Computed values

bismuth tetroxide (space group C2/c) (+3% biaxial strain in the (100) plane) was studied in r²SCAN (remark: doubtful: two programs disagree under PBEsol), where its energy relative to the unstrained structure equals 12.89 meV/atom. TiMoS2Te2 (space group P3m1) (on the lattice of ZrMoS2Te2) was studied in rev-vdW-DF2, where its DOS near E_F (about ±0.2 eV) equals 0.421 states/eV per atom. Within QSGW, Rb2MgHgF6 (space group Fm-3m) is found to have a calculated band-gap energy of 8.34 eV. Within r²SCAN, CaCdOS (space group P6_3mc) is found to have an enthalpy of formation of -1.91 eV/atom. Within PBEsol, Mg3Zn3Se5Te (space group P3m1) (remark: without LO-TO splitting) is found to have a maximum zone-center phonon frequency (no LO-TO splitting) of 323 1/cm. Ga2TeSe2 (space group P1) (+2.4% biaxial strain in the (001) plane) was studied in r²SCAN, where its directionally averaged hole effective mass (harmonic mean) equals 0.394 m0, its energy relative to the unstrained structure equals 6.324 meV/atom and its mean biaxial stress (tension positive) equals 1.532 GPa. Zn2Sc3AlO8 (space group R-3m) was studied in r²SCAN, where its enthalpy of formation equals -3.11 eV/atom. Hf2CrPt (space group P4/mmm) was studied in OFR2, where its mean atomic volume equals 16.8 Å³ per atom. Y2Co4Si3P (space group P4mm) (-1% uniaxial strain along [110]) was studied in r²SCAN, where its cell length a equals 3.849 Å, its c lattice constant equals 9.579 Å, its volumetric mass density equals 6.188 g/cm³, its ⟨d_NN⟩ equals 2.383 Å, its minimum first-shell coordination distance d_min of P equals 2.214 Å and its distance from P to its farthest first-shell neighbor equals 2.462 Å. TiWCN (space group R3m) was studied in LAK, where its DOS near E_F (about ±0.2 eV) equals 0.308 states/eV per atom and its mean Fermi speed equals 6.599 10⁵ m/s. Within PBEsol, Au3AgIn4 (space group R3) is found to have an enthalpy of formation of -0.17 eV/atom. Within PBEsol, L1₁-ordered PtCu (-1.5% uniaxial strain along [11-20]) is found to have a calculated band-gap energy of 0.00 eV. Within PBEsol, Hf3Ti3CoSb2 (space group P-62m) (remark: without LO-TO splitting) is found to have a maximum zone-center phonon frequency (no LO-TO splitting) of 241 1/cm. In3Al2P2Sb3 (space group R3m) (+2.4% uniaxial strain along [1-100]) was studied in PET-OMat-S (machine-learned potential), where its energy relative to the unstrained structure equals 3.518 meV/atom and its σ_uniaxial (tensile > 0) equals 1.561 GPa. CaLa2PbO6 (space group R-3) was studied in PBEsol, where its single-crystal elastic constant C13 equals 37.28 GPa, its single-crystal elastic constant C33 equals 111.2 GPa, its single-crystal elastic constant C44 equals 37.67 GPa, its isotropic Poisson ratio (VRH) equals 0.272, its polycrystalline longitudinal sound velocity equals 4.683 km s⁻¹ and its aggregate shear-wave velocity V_S equals 2.620 km s⁻¹. Within LDA, CoRu5Sn6 (space group C2/m) (-1.2% biaxial strain in the (001) plane) (remark: doubtful) is found to have a net magnetization of 0.11 Bohr magnetons per atom.